Simulation summary

We ran HSE06-D3(BJ) on the band of the O-H stretch of weakly hydrogen-bonded OH bonded to Hf and Si (one mode per cell) at the reacting site after the step O-HfBr3* + NH3 → O-HfBr2(NH2)* + HBr (earlier: HfBr4 binds at O-H and loses Br as HBr) on α-cristobalite SiO2(101) with 4.9 single silanols per nm² (1.6 nm² cell) (remark: the product may have lower forms) and found that its d_avg of the bonds involved in the stretching mode is 0.967 Å.